Calculated properties

r2SCAN+U predicts that Sr<sub>3</sub>NiO<sub>5</sub> (strontium nickel oxide) (space group #139) has a density of 4.38 g cm⁻³ and a formation energy ΔE<sub>cp</sub> relative to the most competing phases of 215 meV/atom.
r2SCAN+rVV10 gives CdOI2 (space group P21/c) a density of 5.56 g cm⁻³, a formation energy ΔE<sub>cp</sub> relative to the most competing phases of 37 meV/atom and a cohesive energy of 2.42 eV atom⁻¹.
Experimentally, CrSiTe3 (R-3) has a density of 5.621 g/cm³ (hexagonal, calculated from X-ray cell). r2SCAN+rVV10 predicts that chromium silicon telluride (space group #148) has a density of 5.51 g cm⁻³, a formation energy ΔE<sub>cp</sub> relative to the most competing phases of -51 meV/atom and a cohesive energy of 3.54 eV atom⁻¹.
r2SCAN predicts that TaRe2Si (space group Fm-3m) has a density of 16.40 g cm⁻³, a cohesive energy of 7.19 eV atom⁻¹ and a DOS at E<sub>F</sub> of 0.377 per eV per atom.